r²SCAN+rVV10 gives the reaction Sr-O + H2 → Sr-H + H-O of one molecule with one Sr-O bond in SrTiO3 in non-crystalline form (saddle-point configuration, typical Sr–O bond 2.36 Å, attacked Sr with 8 O, leaving O bonded to 1 Ti and 3 Sr, angles to the bond 102°, 110° and 118°) (remark: a learned potential made the glass; other bonds change too; reducing the cations instead may be far more favourable; the attacked bond doesn't fully break) a Bader charge of the attacked Sr of 1.58 e, a Bader charge of the leaving O of -1.34 e, a Bader charge of the molecule's attacking H of -0.69 e and a Bader charge of the transferred H of 0.59 e.